Simulation summary

PBEsol on HSE06 geometries predicts that Pt in an interstitial position (Pt(i)) in beta-silicon nitride (charge +1, spin 1/2, about Ci symmetry, nucleus: Si with 4 N at 1.71 to 1.77 Å, 2.84 Å from the atom with the most spin, mean of 2 alike) has a spin density integrated over the atom's Voronoi cell of -0.001 electrons.

LAK ΔSCF on r2SCAN geometries predicts that an In atom (neighbours O at 2.08, 2.08, 2.18, 2.18 and 2.25 Å; nearest metal Zn at 2.96 Å; 3.48 Å from the defect) at an O vacancy (charge +2; the missing O was bonded to 2 In and 1 Ga; nearest metals In at 2.5 Å, In at 2.6 Å, Ga at 2.6 Å, Ga at 3.2 Å and Zn at 3.2 Å) in melt-quenched amorphous InGaZnO4 (quench rate 3 K/ps) (remark: not checked against measurements; a learned potential made the glass; without the cell's charged background, about 0.2 eV higher per unit of positive charge) has an In 3d chemical shift in binding energy, referenced to the average of all In sites in the defect-free film of 0.03 eV.

scalar-relativistic MP2 gives a free pair of neutral beryllium and carbon atoms (ΔE = E_pair − ΣE_atom, lowest electronic state identified) (remark: not checked against measurements) a pair interaction energy at an interatomic distance of 0.05 Å of 5144.3 eV, a pair interaction energy at an interatomic distance of 0.07 Å of 3318.3 eV, a pair interaction energy at an interatomic distance of 0.1 Å of 2024.8 eV, a pair interaction energy at an interatomic distance of 0.125 Å of 1456.9 eV, a pair interaction energy at an interatomic distance of 0.15 Å of 1094.2 eV and a pair interaction energy at an interatomic distance of 0.2 Å of 663.5 eV.

rev-vdW-DF2 predicts that the reaction CHC(CF3)O* + O* → CC(CF3)O* + OH* on Ir(111) has a stretched C-H bond length in the TS geometry (bond breaking) of 1.36 Å, a H-O bond length in the transition state (forming bond) of 1.30 Å, an imaginary frequency of the transition state (magnitude, rigid slab) of 1592 cm⁻¹, a q_ads(TS), net Bader charge of -1.33 e and a zero-point energy contribution to the forward activation barrier of -0.20 eV.

transition-state theory on r2SCAN+rVV10 predicts that the etch step COF2(g) → COF (on 1 O) + F (on 1 W) (COF2 breaking its C-F bond) on uncovered monoclinic WO3 (001) (1.08 nm^2 surface supercell) (remark: not checked against measurements; a higher saddle may lie on the way) has a base-10 logarithm of the forward rate per unoccupied site in s⁻¹, from the gas at 1 Torr, 250 °C of -4.0, a base-10 logarithm of the forward rate per unoccupied site in s⁻¹, from the gas at 1 Torr, 600 °C of -2.0, a log10 of the unimolecular rate constant in s⁻¹ at 25 °C, adsorbed state to transition state of -8.4, a log10 of the unimolecular rate constant in s⁻¹ at 250 °C, adsorbed state to transition state of 0.3 and a log10 of the unimolecular rate constant in s⁻¹ at 600 °C, adsorbed state to transition state of 5.0.

RPBE//rev-vdW-DF2 gives an adlayer of CH2CHCH2 on Ni-terminated δ-Ni2Si(100) (axes b < a < c) (1.05 nm² cell) (remark: not checked against measurements; a forced packing, past saturation) an average formation energy per adsorbed species at 7.6 per square nanometre, relative to CH4 and H2 in the gas phase of 4.54 eV.

DFT (PBEsol) predicts that F in an interstitial position (F(i)) in C54 titanium disilicide [No. 70] (in the energetically most favorable arrangement on its migration route) (remark: a rival form or path lies close; not checked against measurements) has an Ω_rel of 14.3 Å^3.

CCSD(T)//PBE0-D3(BJ) predicts that the gas-phase reaction SiCl(OMe)3 → SiCl(OMe)2 + OMe (remark: not checked against measurements) has a bond dissociation energy at 298 K (as an enthalpy) of 518.6 kJ/mol.

B2GP-PLYP-D3(BJ)//ωB97X-D3(BJ) predicts that H⁻ production by DEA to gas-phase BH2F with BHF as the neutral fragment (remark: not checked against measurements) has a thermodynamic threshold (T = 0 K) of 3.88 eV.

PBEsol at r2SCAN's lattice predicts that a complex of a native O interstitial and an As dopant on a Si site (O(i)–As(Si)) in α-quartz silica (charge state -1, C1 symmetry) has a d(O–Si) at the defect (72-atom host supercell, 1 k-point) of 1.692 Å.

transition-state theory on PBE0-D3(BJ) predicts that the gas-phase reaction Ba(NEtMe)2 → BaH(NEtMe) + MeN=CHMe (remark: not checked against measurements; the saddle lies below the separated products) has a log10(k∞/s⁻¹) at 200 °C of 1.5, a log10(k∞/s⁻¹) at 300 °C of 4.4 and a log10(k∞/s⁻¹) at 400 °C of 5.8.

r2SCAN meta-GGA gives the Σ5 (310)[001] symmetric tilt grain boundary in fcc Rh a distance from the centre of the largest interstitial void to the nearest atomic nucleus of 2.08 Å.